{"compound": "gas-phase reaction MoO2(acac)2 → MoO2(acac) + acac", "system": "acac: acetylacetonate", "method": "a collision-limit estimate on PBE0-D3(BJ) with Lindemann falloff", "remark": "not checked against measurements", "log10 of the upper-bound first-order rate constant (s⁻¹) at 300 °C under 100 Pa of N2": -5.8}
{"compound": "gaseous Cd(NEt2)2", "method": "PBE0-D3(BJ)", "magnitude of the dipole moment [D]": 0.31, "energy of the highest occupied molecular orbital [eV]": -5.34, "calculated E_gap (HOMO-LUMO) [eV]": 5.02, "zero-point energy (ZPE) [kJ/mol]": 721.2, "S°_298 [J/(mol K)]": 540, "harmonic vibrational frequency of the most intense IR band [1/cm]": 2917}
{"compound": "gas-phase reaction GaH3(NH2Me) → GaH3 + MeNH2", "method": "PBE0-D3(BJ)", "interatomic distance from gallium to the nitrogen atom of the leaving ligand in the reactant [angstrom]": 2.131, "total Wiberg-Mayer bond order to the leaving ligand": 0.45, "reciprocal of the compliance constant of the bond that breaks [N/m]": 93, "sum of Bader atomic charges over the leaving ligand in the reactant [e]": 0.12, "D_e (frozen fragment geometries) [kJ/mol]": 124}
{"compound": "aqueous cleavage of the Ge-H bond of GeH(GeH3)2-H (a cluster model of germanium) by HO2⁻ (keeping its O-O bond)", "system": "adduct-free direct pathway, 1 M etchant, 3 added explicit waters", "method": "ωB97M-V/SMD//B3LYP-D4", "remark": "this method missed its lab check; the change with temperature is unreliable; ωB97M-V's barriers for Ge and SiGe are far above those from measured etch rates", "largest free energy barrier at 80 °C measured from the reactants or any preceding minimum [kJ/mol]": 142.5, "lg(k/s⁻¹) per bond from Eyring theory at 80 °C and c(etchant) = 1 mol/L": -8.2}
{"compound": "ring opening of SiF2O(SiH2O)2, a cluster model of strained SiO2, by HF2⁻ in aqueous solution at the Si–O bond of SiF2-O", "system": "3 additional explicit H₂O, etchant at 1 mol L⁻¹, associative reaction path", "method": "ωB97M-V/C-PCM//B3LYP-D4", "remark": "this method missed its lab check", "ΔG of the reactant complex vs. separated reactants (25 °C) [kJ/mol]": 23.4, "ΔG‡(TS1) vs. separated reactants (Si–F formation, 25 °C) [kJ/mol]": 29.1, "ΔG(INT1, adduct) at 25 °C relative to separated reactants [kJ/mol]": 11.2, "ΔG(TS2, Si–O formation + H transfer) vs. separated reactants at 25 °C [kJ/mol]": 21.2, "ΔG of the second intermediate vs. separated reactants (adduct, 25 °C) [kJ/mol]": 5.3, "G_rel of the 3rd TS (2 H transfers, T = 25 °C, separated reactants as reference) [kJ/mol]": 18.8}
{"compound": "amorphous oxide with a metal composition of In:Ga:Zn = 10:1:1", "system": "O atom (bonded to 4 In; 3.42 Å from the defect) at interstitial H (charge -1; as H on metal; nearest metals In at 1.8 Å, In at 2.0 Å, Ga at 3.2 Å, In at 3.3 Å and Zn at 3.5 Å)", "method": "r²SCAN", "remark": "such values missed their lab check; a learned potential made the glass; usually not the lowest form at this charge", "oxygen-17 quadrupolar coupling C_Q [MHz]": 2.80, "EFG asymmetry parameter η": 0.67}
{"compound": "rutile SnO2", "system": "oxygen–tin divacancy, ground-state structure at each charge state q", "method": "HSE", "remark": "the supercell may bias an open shell's anisotropy; not checked against measurements", "change in defect formation energy at -1.5% volumetric strain under hydrostatic deformation, charge state -1, Fermi level at the VBM [meV]": 111, "change in defect formation energy at +1.5% volumetric strain under hydrostatic deformation, charge state -1, Fermi level at the VBM [meV]": -146, "change in defect formation energy at -2% biaxial strain in the (001) plane for charge state -1, with the Fermi level at the VBM [meV]": 255, "change in defect formation energy at +2% biaxial strain in the (001) plane for charge state -1, with the Fermi level at the VBM [meV]": -433, "change in defect formation energy at -1% strain under uniaxial stress along [100] for charge state -1, most favorable orientation, Fermi level at the VBM [meV]": 22, "change in defect formation energy at +1% strain under uniaxial stress along [100] for charge state -1, most favorable orientation, Fermi level at the VBM [meV]": -51}
{"compound": "the gas-phase ion-pair formation e⁻ + InMe2Cl → InMe2⁺ + Cl⁻ + e⁻", "method": "ωB97M-V//ωB97X-D3(BJ)", "remark": "not checked against measurements", "thermodynamic threshold (T = 0 K) [eV]": 6.59}
{"compound": "hydrolysis of the Si–C bond in Si(OH)F2-CH2SiH3 (a cluster model of SiC or SiCO) by water in aqueous solution", "system": "pure water, 3 explicit water molecules added, via the associative pathway", "method": "ωB97M-V/SMD//B3LYP-D4", "remark": "this method missed its lab check; the change with temperature is unreliable", "largest free energy barrier at 80 °C measured from the reactants or any preceding minimum [kJ/mol]": 169.6, "log10 of the reaction rate per bond in 1/s from the Eyring equation for pure water at 80 °C": -12.2, "largest free energy barrier at 160 °C measured from the reactants or any preceding minimum [kJ/mol]": 183.3, "log10 of the reaction rate per bond in 1/s from the Eyring equation for pure water at 160 °C": -9.2}
{"compound": "HBr adsorbate on a hydroxylated monoclinic ZrO2(-111) surface with a bridging OH coverage of 4.5 per nm²", "system": "coverage 0.75 per nm², reacted: split into Br (on Zr) and H (on O), 1 Br-H bond opened", "method": "HSE06-D3//r²SCAN+rVV10", "remark": "not checked against measurements; other products may be lower", "reaction energy for chemisorption from the gas, with reaction at the surface (negative = exothermic) [eV]": -2.11}
{"compound": "gaseous W(C2H4)(CO)5", "system": "name: pentacarbonyl(ethylene)tungsten", "method": "binary-encounter-Bethe (BEB) theory on Hartree-Fock orbitals with an ωB97M-V threshold", "remark": "not checked against measurements; its ionization threshold is unsure; Hartree-Fock's electronic state may differ from DFT's", "peak total electron-impact ionisation cross-section [Å²]": 22.9, "electron energy at the ionization cross section maximum [eV]": 86}
{"compound": "monoclinic HfO2", "space_group": "P2_1/c, monoclinic", "system": "palladium dopant on a hafnium site, charge -2, atom: O with 1 Pd at 1.97 Å and 2 Hf at 1.99 to 2.12 Å, 2.0 Å from the defect", "method": "r²SCAN ΔSCF", "remark": "such values missed their lab check", "O 1s binding energy shift with respect to the corresponding site in the pristine bulk [eV]": -0.54, "ΔE_B(O 1s) relative to the perfect-crystal O site average [eV]": -0.79, "initial-state contribution to the O 1s core-level shift relative to the same site in the perfect crystal [eV]": -0.25, "final-state term of the O 1s CLS (referenced to the equivalent site in the defect-free bulk) [eV]": -0.29}